Simulation summary

Calculations on YLuSi2O7 (space group C2) (+0.8% uniaxial strain along [001]) with r2SCAN yield a hole conductivity effective mass (directional harmonic mean) of 2.655 m0, an E_strain of 0.273 meV atom⁻¹ and an applied uniaxial stress (σ > 0 for tension) of 1.045 GPa.
Calculations on the calcium fluoride CaF2 (space group Pnnm) with r2SCAN yield a hole conductivity effective mass (directional harmonic mean) of 4.647 m0.
Calculations on Cd2SnSiO6 (space group R3) with r2SCAN (remark: doubtful) yield a hole conductivity effective mass (directional harmonic mean) of 2.458 m0.
Calculations on ScBN2 (space group Pmma) with rev-vdW-DF2 yield a hole conductivity effective mass (directional harmonic mean) of 0.601 m0.
With PBE, we obtain for Ti3N2O3 (space group Cm) (+1% biaxial strain in the (010) plane, other dimensions held) a hole conductivity effective mass (directional harmonic mean) of 1.048 m0, an E_strain of 2.474 meV atom⁻¹ and an average in-plane normal stress (+ tensile, − compressive) of 3.695 GPa.
With PBE, we obtain for thortveitite-type Mg2As2O7 (-2% uniaxial strain along [100]) a hole conductivity effective mass (directional harmonic mean) of 1.448 m0, an E_strain of 1.544 meV atom⁻¹ and an applied uniaxial stress (σ > 0 for tension) of -1.798 GPa.
Calculations on In3AlP4 (space group Pm) (on the lattice of In3AlAs4) with r2SCAN yield a hole conductivity effective mass (directional harmonic mean) of 0.202 m0.
Calculations on the indium gallium aluminum arsenide InGaAlAs3 (space group Cm) with PBE+D3 (remark: doubtful: the gap is so narrow that the bands may be inverted) yield a hole conductivity effective mass (directional harmonic mean) of 0.078 m0.